Calculated properties

* Si (silicon), Fe interstitial (Fe$_\text{i}$), total spin moment of 3 μB in the +1 charge state and 2 μB in the 0 charge state: HISS (remark: this level is far from its measurements; such values missed their lab check) emission width at 0 K (hole capture at charge 0) 0.14 eV
* single Cr atom on Se-deficient freestanding monolayer 1T-PtSe$_2$, with a closest pair of Se atoms removed from the top and bottom surfaces, adsorbed state, 46-atom supercell of the sheet: r²SCAN+rVV10 highest filled level relative to the vacuum (on the atom's side) -5.35 eV, lowest empty level relative to the vacuum (on the atom's side) -5.07 eV
* OH⁻-induced splitting of GeH$_2$(OH)-SGeH$_3$ (GeS$_2$ model cluster) at its Ge–S bond under aqueous conditions, associative pathway, 3 additional explicit waters, etchant concentration 1 mol/L: PBE0-D3(BJ)/SMD//B3LYP-D4 (remark: this method missed its lab check; no saddle was found, so a constrained structure stands in for it) Gibbs energy of the second transition state relative to the separated reactants (Ge-S breaks, 25 °C) 48.6 kJ/mol
* atomic Br adsorbed on N-terminated ε-TaN(10-11): optB88-vdW//rev-vdW-DF2 (remark: the same calculation in rev-vdW-DF2 missed its lab check on binding energies) harmonic free energy of adsorption at 10 Pa (200 °C) -3.33 eV, harmonic free energy of adsorption at 10 Pa (300 °C) -3.13 eV, harmonic free energy of adsorption at 10 Pa (400 °C) -2.93 eV
* InAs (indium arsenide), substitutional Sn impurity at the In site (SnIn), charge state +1, free-carrier scattering neglected, defect concentration 1 × 10²⁰ cm⁻³: HSE06 (partly with r²SCAN force constants) + T-matrix and Boltzmann transport (remark: the same calculation in r2SCAN missed its lab check on dopants that give free carriers; the defect's scattering is probably a little low) lattice thermal conductivity at 300 K (free paths limited by boundaries to 20 nm) 3.31 W/(m K), lattice thermal conductivity at 300 K (free paths limited by boundaries to 100 nm) 7.59 W/(m K), lattice thermal conductivity at 300 K (free paths limited by boundaries to 1000 nm) 16.5 W/(m K)
* intermediate in the aqueous cleavage of the Si-O bond of Si(OSiH3)2(SiH3)-OSiH3 (a cluster model of silicon's native oxide) by HF2⁻, 3 further explicit waters, etchant at 1 mol/L, associative path; at this point: adduct: ωB97M-V/SMD//B3LYP-D4 Si-O Wiberg bond order (bond to the leaving group) 0.53, intrinsic atomic orbital charge on the central Si 1.53 e, intrinsic atomic orbital charge on the leaving O -1.01 e, Si-F Wiberg bond order (new bond) 0.41
* bare W(110) versus amorphous SiO2 with 4.1 OH per nm², initial uptake of AlCl3 after the inhibitor aniline (100 Pa; a full layer wherever it stays), precursor at 10 Pa: transition-state theory on rev-vdW-DF2//r²SCAN+rVV10 (no better than guessing on published processes) (remark: this method missed its lab check on sticking probabilities; first steps on ideal surfaces, not a film's selectivity; one patch of a glass that a learned potential made; the reference surface relaxed to a lower form; the slab has a lower form; this approach missed its lab check on selectivity; uptake on SiO2 may be too high; uptake on W(110) may be too high) log10 of the uptake rate on W(110) over that on SiO2 (150 °C) 0.0, log10 of the uptake rate on W(110) over that on SiO2 (250 °C) 0.0, log10 of the uptake rate on W(110) over that on SiO2 (350 °C) 0.0
* (Ga, Nb):ZrO$_2$, antipolar orthorhombic Pbca, Ga/(all cations) = 6.25%, Nb/(all cations) = 6.25%, σ = 0, single SQS configuration, Zr$_{28}$Ga$_2$Nb$_2$O$_{64}$: r²SCAN+rVV10 volume per cation site 33.13 Å³
* Si–N bond cleavage by aqueous HF$_2$⁻ in the silicon nitride cluster model Si(NH$_2$)$_2$F-NHSiH$_3$, extra explicit H2O: 2, etchant: 1 M, path: second alternative to the lowest found, mechanism: associative: LC-ωPBE-D3(BJ)/SMD//B3LYP-D4 (remark: this method missed its lab check; ωB97M-V's Si-N barriers are far below those from measured etch rates) Gibbs energy barrier at 25 °C (largest rise from the reactants or any minimum reached first) 62.9 kJ/mol
* amorphous InGaZnO4 with 6.9 OH per nm², reaction O-H* + SiMe3(NMe2) → O-SiMe3* + HNMe2 (first ligand exchange), 1.16 nm² cell: HSE06-D3(BJ)//r²SCAN+rVV10 (remark: not checked against measurements; one patch of a glass that a learned potential made) adsorption energy before reaction (negative if bound) -1.07 eV, reaction energy (from the separated reactants to the separated products) -0.99 eV, reaction energy (from the separated reactants to the separated products, at the best site found) -1.12 eV, reaction energy (from the separated reactants to the adsorbed products, before desorption) -1.57 eV, desorption energy of the gaseous product 0.58 eV
* α-cristobalite SiO2(101) with 2.4 OSiMe3 and 2.4 OH per nm², C atom (in C5H10O2; bonded to 2 O and C, and to C of the surface) of reacted tBuCOOH (turned into C6H13O2 (with CH3 from the slab, on Si)), coverage 0.61 per nm²: HSE06 ΔSCF on r²SCAN+rVV10 geometries (remark: not checked against measurements; one of several forms of this termination; other products may be lower) core-level C 1s binding-energy shift (relative to C bonded to 2 O and C in gaseous tBuCOOH) -1.72 eV
* isolated system of one neutral arsenic atom and one neutral tin atom, lowest-energy state found, classical scattering from the repulsive branch, as a function of c.m. collision energy: scalar-relativistic MP2 (remark: not checked against measurements) momentum-transfer cross section (at 100 eV) 4.62 Å², momentum-transfer cross section (at 300 eV) 2.98 Å²
* N$_2$O adsorbed on the clean α-Al$_2$O$_3$(0001) surface, 0.73 intact molecules per nm²: r²SCAN+rVV10 adsorption energy (negative if bound) -0.70 eV
* loss of one H atom from adsorbed CH$_2$CHC to the Mo(321) surface, leaving CHCHC* and H*: RPBE//rev-vdW-DF2 (remark: not checked against measurements) reaction energy (each species adsorbed separately) -0.40 eV
* slab model of the orthorhombic Pca21 ZrO$_2$ (011) surface (free-standing, 8 cation layers), c as the polar axis, 3 O removed from each side per 38 Å² cell, 2 F added for every O removed: r²SCAN+rVV10 (remark: not checked against measurements) mean cation Bader charge in cation layer 1 (counted from the polarization's positive face) 2.76 e, mean cation Bader charge in cation layer 2 (counted from the polarization's positive face) 2.71 e, mean cation Bader charge in cation layer 3 (counted from the polarization's positive face) 2.68 e, mean cation Bader charge in cation layer 4 (counted from the polarization's positive face) 2.68 e, mean cation Bader charge in cation layer 5 (counted from the polarization's positive face) 2.69 e, mean cation Bader charge in cation layer 6 (counted from the polarization's positive face) 2.68 e
* gas-phase reaction V(NtBu)I3 → V(NtBu)I2 + I: PBE0-D3(BJ) bond dissociation enthalpy at 298 K 204.0 kJ/mol, reaction entropy at 298 K and 1 bar 160 J/(mol K)